DFT results

Formula, Symmetry, Case, Theory, Remark, Substitution energy [eV]
RaPdO2, Cmcm, "Se substituting for O, 1 in 16", mBEEF, doubtful: it includes the strain energy of another functional's geometry, 1.92
CuSn2Sb3, Cc, "Pb dopant on a Sn site (site 2 of 2), 1 in 12", vdW-DF-cx, doubtful: it includes the strain energy of another functional's geometry, 0.45
hcp nickel, P6_3/mmc, "substitutional Pt dopant, 1 in 36", LDA, doubtful: it includes the strain energy of another functional's geometry, -0.01
monoclinic gallium telluride, -, "Sn dopant on a Te site (site 3 of 3), 1 in 18", r2SCAN+D3(BJ), doubtful, 2.39
cubic pyrochlore calcium pyroniobate, -, "Y dopant on a Ca site, 1 in 8", GGA-PBEsol, -, -1.09
Cu2ZnO4, R3m, "Ga substituting for Zn (6-fold site), 1 in 4", LDA, doubtful: it includes the strain energy of another functional's geometry, -2.08
NbTe4, C2/c, "Cd substituting for Nb, 1 in 6", r²SCAN, doubtful, 2.28
In2Al5P3As4, R3m, "Sb dopant on an As site (site 3 of 4), 1 in 12", r2SCAN+SOC, doubtful: it includes the strain energy of another functional's geometry, 0.80
ScZrF6, Fm-3m, "Nb dopant on a Zr site, 1 in 4", GGA-PBEsol, -, 3.22
ditantalum nitride, P-31m, "W dopant on a Ta site, 1 in 18", PET-OMAD-S (machine-learned potential), -, 1.19
InGa4P2Sb3, Cm, "Si dopant on a Ga site (next to 1 P and 3 Sb), 1 in 12", HSE, doubtful: it includes the strain energy of another functional's geometry, 1.61
Ba2RuFeO6, Fm-3m, "Ir substituting for Fe, 1 in 4", WC, not the ground state; doubtful: it includes the strain energy of another functional's geometry, 1.36
BaAuGe, P2_13, "Cd dopant on an Au site, 1 in 8", BLYP, doubtful: it includes the strain energy of another functional's geometry, 0.58
wurtzite-kesterite copper zinc silicon sulfide, -, "Ga dopant on a Si site, 1 in 4", LDA, doubtful: it includes the strain energy of another functional's geometry, 0.37
In2GeSiO7, Cm, "Sn substituting for In, 1 in 6", SCAN+rVV10, doubtful: it includes the strain energy of another functional's geometry, 1.71
Mg9In2Sn, P4/mmm, "Cd dopant on a Mg site (site 1 of 4), 1 in 36", r²SCAN, -, 0.18